Within vdW-DF3-opt1, Ag₂S₄SnZn (I4̄2m, #121) (-0.5% biaxial strain in the (110) plane) is found to have a total energy per atom referenced to zero strain of 0.545 meV atom⁻¹ and an average in-plane normal stress (+ tensile, − compressive) of -0.502 GPa.
Within r2SCAN+rVV10, CoNi2Ga (P4/mmm) is found to have a mean density of states in a window of roughly ±0.4 eV centred on E_F of 0.609 states/eV per atom, a spin polarization near the Fermi level of -54.79 % and a largest local spin magnetic moment μ_spin of 1.778 Bohr magnetons.
Within HISS, GeNb₇ (Pm3̄, #200) is found to have a mean density of states in a window of roughly ±0.2 eV centred on E_F of 0.576 states/eV per atom.
Within r²SCAN, AlInN₇Sc₅ (R3m, #160) is found to have a lowest zone-center optical phonon frequency (negative if imaginary) of 84.77 cm⁻¹, a κ_l,avg (300 K) of 10.76 W/m·K, a κ_L perpendicular to c at 300 K of 11.86 W/m·K, a κ_L along the c axis at 300 K of 8.561 W/m·K and a directionally averaged lattice thermal conductivity at 300 K without isotope scattering of 10.76 W/m·K.
GeLiSb (P6₃mc, #186) was studied in PBEsol, where its B_0 equals 28 GPa.
Within MS0, F₆LiMoRb₂ (Fm3̄m, #225) is found to have a calculated bandgap of 3.03 eV.
Within r2SCAN+SOC, AsCuSiTe (R3m, #160) is found to have a mean density of states in a window of roughly ±0.2 eV centred on E_F of 0.246 states/eV per atom and an average band velocity magnitude at E_F of 3.787 10⁵ m/s.
AsGa (+2.25% shear strain between [001] and [110]) was studied in bond-order (force field), where its total energy per atom referenced to zero strain equals 1.719 meV atom⁻¹ and its shear stress σ_s equals 1.072 GPa.